Simulation summary

According to r2SCAN, W substituting for Si at the C core of a 90° Shockley partial in carborundum (SiC) (F-43m, no. 216) (Burgers vector 1/6⟨112⟩, line along ⟨110⟩, glide plane (111), core structure: glide set, with the double-period reconstruction, one defect per 12.3 Å of line) (remark: this method missed its lab check in Si) has a defect–dislocation binding energy at EF = EV + 0.52 eV, positive for attraction of 1.15 eV and a defect–dislocation binding energy at EF = EV + 1.72 eV, positive for attraction of 2.31 eV. At the r2SCAN level, interstitial Ni at the Ga core of the 90° Shockley partial in GaAs (F-43m) (Burgers vector 1/6⟨112⟩, line along ⟨110⟩, glide plane (111), core structure: glide set, with the double-period reconstruction, one defect per 16.0 Å of line) (remark: this method missed its lab check in Si) shows a binding energy to the dislocation in charge state 0 (positive = attractive) of 0.63 eV. According to HSE06 on r2SCAN geometries, interstitial Li at the Lomer edge dislocation in Ge (Fd-3m) (Burgers vector 1/2⟨110⟩, line along ⟨110⟩, glide plane (001), core structure: 5/7 ring, one defect per 16.1 Å of line) (remark: the same calculation in r2SCAN missed its lab check in Si; an electronic state is unsure; the crystal between the cell's cores is strongly sheared) has a defect–dislocation binding energy at EF = EV + 0.05 eV, positive for attraction of 0.29 eV and a defect–dislocation binding energy at EF = EV + 0.14 eV, positive for attraction of 0.29 eV.